| compound | system | functional | average Bi–S bond length [Å] | nearest S–H distance between neighboring molecules [Å] | nearest H–H distance between neighbouring molecules [Å] | nearest C–H distance between neighboring molecules [Å] | nearest Bi–S distance between neighboring molecules [Å] |
|---|---|---|---|---|---|---|---|
| solid Bi(C7H14NS2)3 (C7H14NS2 has SMILES CCCCN(CC)C(=S)[S-]) | 2 formula units per primitive cell of the P1̄ molecular crystal | rev-vdW-DF2 | 2.835 | 2.64 | 2.00 | 2.61 | 3.27 |